Calculated properties

We ran vdW-DF2 on the point defect $\mathrm{In_{Au}}$ (site 1 of 2) in Pd$_{12}$Au$_3$Sb (P4/mmm) (1 in 6) and found that its density of states within about 0.4 eV of the Fermi level is 0.926 states/eV per atom.

We ran optPBE-vdW on the point defect $\mathrm{Zn_{Ag}}$ in BaSr$_2$Ag$_6$ (P6/mmm) (1 in 18) and found that its density of states within about 0.4 eV of the Fermi level is 0.432 states/eV per atom.